DFT results

compound	symmetry	system	functional	remark	result
ZnMe2 adsorbed on bare NiAl(110)	-	coverage 1.08 per nm², reacted: split into ZnCH3 (on Al and Ni) and CH3 (on Al and Ni), 1 Zn-C bond opened	vdW-DF2	the same calculation in r2SCAN+rVV10 missed its lab check; other products may be lower	reactive adsorption energy relative to the gas-phase molecule (negative = exothermic) -0.58 eV
hydroxylated α-Al2O3(0001) termination with 15.3 μ-OH/nm²	-	C atom (in C5H5Mg; bonded to H, 2 C and Mg; one of 5 alike) of the adsorbed product of the step O-H* + MgCp2 → O-Mg(C5H5)* + CpH, adsorbed at an areal density of 0.73/nm²	r²SCAN ΔSCF on r²SCAN+rVV10 geometries	not checked against measurements; the product may have lower forms	ΔEB(C 1s) relative to C bound to H, 2 C and Mg in the free Mg(C5H5)2 molecule -1.81 eV; initial-state part of the C 1s shift (relative to C bonded to H, 2 C and Mg in gaseous MgCp2) -1.05 eV; final-state (screening) part of the C 1s shift (relative to C bonded to H, 2 C and Mg in gaseous MgCp2) -0.76 eV
hydrogenated amorphous silicon carbonitride (SiCN:H) with 21% H (modelled as Si46N32C26H28)	-	one Ne atom, at one cell's bottleneck, in a ring of 6 Si, 3 C and 3 N atoms, centred 0.69 Å from the nearest atom of the undisturbed glass, closest contact Ne to H 2.15 Å	r²SCAN on r²SCAN+rVV10 geometries	not checked against measurements; the glass is a bond-switching model; bonds of the glass change	bottleneck energy of the easiest permeation path through the glass, relative to the permeant in vacuum 1.80 eV
low-density amorphous InGaZnO4 (4.75 g/cm³)	-	Zn atom (bonded to 4 O and 1 H; to 5 O without the defect; 2.03 Å from the defect) at an O vacancy holding one H (charge +1; as H on metal; the missing O was bonded to 2 In, 1 Ga and 1 Zn; nearest metals Zn at 2.1 Å, Ga at 2.2 Å, In at 2.6 Å, In at 2.7 Å and Ga at 3.3 Å)	HSE06 on r²SCAN geometries	such values missed their lab check; a learned potential made the glass	⁶⁷Zn quadrupole coupling C_Q (eQV_zz/h) -15.4 MHz
SiF4_ads on molybdenum (321)	-	-	detailed balance with unit sticking on rev-vdW-DF2	this method missed its lab check on binding energies	log10 of the rate constant for desorption in s⁻¹ at 200 °C 12.3; log10 of the rate constant for desorption in s⁻¹ at 300 °C 12.7; log10 of the rate constant for desorption in s⁻¹ at 400 °C 12.9
amorphous WO3, OH coverage 4.1 nm⁻² (native WOx model)	-	reaction Hf(NMe2)4 → Hf(NMe2)3* + NMe2* (Hf(NMe2)4 = tetrakis(dimethylamido)hafnium), surface cell area 1.46 nm², p = 10 Pa	transition-state theory on r²SCAN+rVV10	this method missed its lab check on sticking probabilities; a lower path may exist; one patch of a glass that a learned potential made; with estimated vibrations	log10 of the forward prefactor in s⁻¹ at 250 °C, with the adsorbed state as the initial state 12.2; log10 of the rate constant from the adsorbed state in s⁻¹ at 250 °C 7.3
gas-phase reaction Zr(NMe2)3(NEtMe) → ZrH(NMe2)3 + MeN=CHMe	-	-	CCSD(T)//PBE0-D3(BJ)	not checked against measurements	298 K reaction enthalpy 172.7 kJ mol⁻¹
clean Si(100)-p(2×2) surface with asymmetric dimers	-	C atom (in C5H7O; bonded to 2 C, and to Si of the surface) of reacted acetylacetone (enol) (split into C5H7O (on Si) and OH (on Si)), adsorbed at an areal density of 0.85/nm²	HSE06 ΔSCF on r²SCAN+rVV10 geometries	not checked against measurements; other products may be lower; less sure, as electrons probably drifted into a level that the hole pulls down	shift in carbon 1s binding energy from that of carbon bonded to O and 2 C in gaseous acetylacetone at heavy-atom distances of 1.31, 1.38 and 1.49 Å -3.57 eV
gas-phase reaction ZrEt4 + H2S → ZrEt3(SH) + C2H6	-	-	r²SCAN-D4//PBE0-D3(BJ)	not checked against measurements; the barrier from the reactants' complex may be much higher	single-step enthalpy barrier at 298 K from separated reactants -8.5 kJ mol⁻¹
monoclinic HfO2	P21/c	Ru on Hf's site, charge 0, spin 1, about C1 symmetry, nucleus: O with 1 Ru at 1.98 Å and 2 Hf at 2.12 to 2.17 Å, 1.98 Å from the atom with the most spin	HSE	-	smallest-magnitude principal value of the ¹⁷O hyperfine tensor 2.84 MHz; ¹⁷O principal hyperfine coupling constant (middle by magnitude) 7.49 MHz; principal component of A(¹⁷O) with the largest absolute value -18.4 MHz; A_iso^core(¹⁷O) 5.94 MHz
A-lanthanum oxide	-	(V_La–Fe_La) defect complex, in the energetically most favorable arrangement on its migration route	r²SCAN	a rival form or path lies close; an unsure charge correction; not checked against measurements	charge-state -3 relaxation volume, Fermi level pinned to the valence band edge -1.7 Å3; relaxation volume in charge state -3 with the Fermi level at the conduction band minimum -2.6 Å3
TiB2 (titanium diboride)	P6/mmm, No. 191	Co in solid solution, chemical potentials bounded by the elemental phases or spontaneous vacancy formation, competing compounds not considered	optB86b-vdW on r²SCAN geometries	the same calculation in r2SCAN missed its lab check; may not be converged with the cell's size; this route is in doubt	Ti-rich equilibrium activation enthalpy of diffusion via V_Ti, with its most stable site as the zero of energy 12.35 eV; equilibrium activation energy Q for diffusion via Ti vacancies in the B-rich limit, measured from its lowest-energy site 6.78 eV
gas-phase reaction BiH2(OiPr) → BiH + iPrOH	-	-	ωB97M(2)//PBE0-D3(BJ)	not checked against measurements; the products need a change of spin	single-step barrier height in enthalpy at 298 K 145.5 kJ mol⁻¹
film of HfO2 on SiO2-covered Si(001)	-	Si dangling bond (backed by three Si) (charge 0; spin moment 1 μB; 0.6 Å into the Si from the Si/SiO2 interface at the channel's upper face; nearest its centre are Si at 0.0 Å, Si at 2.3 Å and Si at 2.4 Å) in a stack	PBEsol on HSE06 geometries	atoms' shifts narrowly missed their lab check; one small model of the interface	defect-induced O 1s BE shift in the initial-state approximation (one atom, 4.3 Å from the defect center) -0.01 eV
gaseous butylamine (BuNH2)	-	C atom (bonded to 2 H and 2 C; C-C 1.52 to 1.53 Å), single molecule in vacuum	r²SCAN ΔSCF on r²SCAN+rVV10 geometries	-	binding energy Eb of the carbon 1s level with respect to the vacuum level on a scale anchored to one measured peak 290.38 eV; C 1s core-level shift with respect to C bound to 4 H atoms in gaseous CH4 -0.46 eV; C 1s CLS in the initial-state approximation, relative to C bonded to 4 H in an isolated CH4 molecule 0.38 eV; C 1s BE shift due to final-state effects, referenced to C with 4 bonded H neighbors in CH4 vapor -0.84 eV
otherwise H-covered Ge(110)	-	reaction Cl* + H* → HCl(g) (recombinative desorption) at two bonded surface atoms (Ge-Cl and Ge-H), 1.36 nm² cell	transition-state theory on HSE06-D3(BJ)//r²SCAN+rVV10	r2SCAN+rVV10 missed its lab check on barriers; the products lie above the transition state	lg(k/s⁻¹) at 300 °C -4.1; lg(k/s⁻¹) at 400 °C -1.5; lg(k/s⁻¹) at 500 °C 0.4
Ge_Sn in free-standing monolayer SnO	-	-	HSE	such sites, shapes and spins missed their lab check	total spin magnetisation (q = -2) 0.0 μB; nearest-neighbor Ge–O distance in charge state -2 1.85 Å; q_Bader(Ge), charge state -2 1.30 e
surface reaction Ta(NH2)F5(a) → Ta(NH2)F4(a) + F(a) on the N termination of ε-TaN(10-11)	-	-	harmonic transition-state theory on optB88-vdW//rev-vdW-DF2	the same calculation in rev-vdW-DF2 missed its lab check on barriers; the path may not begin at the reactant's pose; the saddle is mainly another motion than the bond's breaking	log10 of the site-normalized backward rate constant in s⁻¹ at unit coverages, 300 °C -2.4
rutile TiO2 with 1 Te for Ti in 8 formula units	-	stress-free, space group Cm, the ideal rutile cell's axes a ≤ b	GGA-PBEsol	the same calculation in r2SCAN+rVV10 missed its lab check; functionals disagree on whether it's polar; the cell is polar, so this may be a frozen ferroelectric's response; the gap is narrow, which makes responses unsure; undoped rutile TiO2 comes out much too soft	soft-mode dielectric strength normalised to the sum over all polar phonons (E ∥ a) 0.27; ratio of the soft-mode dielectric strength to the ionic permittivity along b 0.27; soft-mode fraction of the ionic dielectric tensor component ε_ion,cc 0.42
MgO	Fm-3m	C on O's site, charge +1, spin 3/2, about Oh symmetry, nucleus: C with 6 Mg at 2.25 Å, part of the defect and with the most spin	HSE	-	carbon-13 contact hyperfine coupling 0.43 MHz; anisotropic ¹³C HFC A_aniso (A∥ = A_iso + 2A_aniso) 0.00 MHz; ∫(ρ↑ − ρ↓) dV over the atom's Voronoi cell 2.213 electrons; site-projected net spin of s character (PAW sphere) 0.042 electrons; PAW-sphere p spin population of the atom 1.187 electrons
Co solute at the (10-13)[1-210] STGB in hcp Ru	-	substitutional solute on the Ru site, 1.5 atoms nm⁻²	r²SCAN + Landauer transport	this method missed its lab check on pure metals' clean boundaries; the functionals differ widely on the added resistance; what a magnetic solute adds depends strongly on the functional; the functionals differ on the solute's moment; may not be converged	increase in resistance-area product over the clean boundary 0.024 fΩ m²; specific resistance 0.343 fΩ m²; 1 − T̄ (T̄ = mean electron transmission probability) 37.7 %; specific Landauer conductance (per unit area) 1.099 ×10¹⁵ S/m²
rutile germanium dioxide	P42/mnm, No. 136	W_Ge defect, most stable configuration of each charge state	r²SCAN	the supercell may bias an open shell's anisotropy; not checked against measurements	biaxial strain coefficient of the formation energy, (001) plane, tensile strain positive, charge state q = 0 -82 meV/%; ∂E_form/∂ε for [100] uniaxial loading with free lateral relaxation, tensile strain positive, charge 0 -22 meV/%
interstitial F in a stack of orthorhombic Hf0.5Zr0.5O2 between TiN(111) electrodes with 5.6 more O per nm²	-	separation of 2.1 Å from the electrode's top atomic plane facing interface 2, areal concentration 6.3×10¹³ cm⁻²	HSE	one site in one model; run without spin	number of electrons transferred from the defect to the electrode (Bader) -0.33; Bader charge of the F atom -0.81 e
OH-covered Cu2O(100) (5.6 bridging OH per nm²), a model for native Cu oxide	-	reaction C2H3O2* + H2O → AcOH + OH* at a full inhibitor layer of acetic acid (bound by AcOH + OH* → C2H3O2* + H2O; 5.6 per nm²), surface cell area 1.43 nm², p = 10 Pa	transition-state theory on rev-vdW-DF2//r²SCAN+rVV10	r2SCAN+rVV10 missed its lab check on layers' densities and losses; the reference surface relaxed to a lower form; the top comes before the co-reactant splits	Arrhenius activation energy at 250 °C, relative to the adsorbed state 0.80 eV; log10 of the rate constant from the adsorbed state in s⁻¹ at 250 °C 4.6; log10 kr (reverse reaction, kr in s⁻¹) at 250 °C 2.9; log10 of the reaction probability at 250 °C -9.8
reaction dmap* → CH3N(CH3)CH2CH(CH2)O* + H* on Al-terminated θ-CuAl2(001)	-	dmap: 1-dimethylamino-2-propoxide	RPBE//rev-vdW-DF2	-	ETS − EIS, with the adsorbed reactant as initial state 1.72 eV
ZrNi2Si2	I4/mmm, No. 139	crystal structure from r2SCAN	r²SCAN+SOC	-	ballistic conductance per unit area across the (001) plane 0.903 ×10¹⁵ S/m²; ballistic conductance per unit area across the (100) plane 0.698 ×10¹⁵ S/m²; ballistic conductance per unit area across the (110) plane 0.670 ×10¹⁵ S/m²; ballistic conductance per unit area across the (101) plane 0.745 ×10¹⁵ S/m²; ballistic conductance per unit area across the (111) plane 0.681 ×10¹⁵ S/m²
amorphous In-Ga-Zn oxide (In:Ga:Zn = 1:3:2)	-	O atom (bonded to 2 Ga and 1 Zn at 1.82 to 1.92 Å), defect-free, quenched sample 3	HSE06 on r²SCAN geometries	such values missed their lab check; a learned potential made the glass	¹⁷O quadrupolar coupling constant C_Q 5.13 MHz
amorphous mixed oxide of indium, gallium and zinc in the atomic proportions 2:1:1	-	99 O atoms, quenched sample no. 2, free of defects	r²SCAN	not checked against measurements; a learned potential made the glass	standard deviation of the initial-state O 1s core-level shift across atoms 0.35 eV; minimum initial-state O 1s binding energy shift relative to the mean -0.84 eV; most positive initial-state O 1s chemical shift from the average binding energy of these oxygen atoms 1.22 eV
amorphous indium gallium oxide (1:1 In:Ga) with one O replaced by F	-	at an O site originally bonded to Ga at 1.82 Å, In at 2.03 Å, Ga at 2.11 Å	HISS	a learned potential made the glass; not checked against measurements; one site in one model	reaction energy for filling the oxygen vacancy with ½F2 (charge state 0 → +1, Fermi level at the CBM, negative if favorable) -3.69 eV; reaction energy for filling the oxygen vacancy with ½F2 (charge state +2 → +1, Fermi level at the CBM, negative if favorable) -6.16 eV
an isolated pair of neutral Br and Sb atoms	-	lowest electronic state found, spin-unrestricted	scalar-relativistic Hartree-Fock	unlike r2SCAN's	2M_S at R = 0.6 Å 2
α-cristobalite SiO2(101) with 4.9 single silanols per nm²	-	N atom (in C8H22HfN3; bonded to 2 C and Hf; one of 2 alike) of the adsorbed product of the step O-Hf(NEt2)3* + NH3 → O-Hf(NH2)(NEt2)2* + HNEt2 (earlier: Hf(NEt2)4 binds at O-H and loses NEt2 as HNEt2), coverage 0.61 per nm²	HSE06 ΔSCF on r²SCAN+rVV10 geometries	its lab check passed, but had no case like this; the product may have lower forms	binding energy Eb of the nitrogen 1s level with respect to the vacuum level of the surface without adsorbates (calibrated to one measured line) 402.75 eV
amorphous mixed oxide of indium, gallium and zinc in the atomic proportions 4:1:1	-	In atom (neighbours O at 2.05, 2.07, 2.17, 2.23 and 2.29 Å; nearest metal Zn at 3.08 Å; 2.73 Å from the defect) at interstitial H (charge +1; as a hydroxyl; nearest metals Zn at 2.4 Å, In at 2.5 Å, In at 2.6 Å, In at 2.7 Å and In at 2.7 Å)	HSE06 on r²SCAN geometries	such values missed their lab check, which had only other elements; a learned potential made the glass	¹¹⁵In nuclear quadrupole coupling constant (C_Q) 336 MHz; ηQ 0.87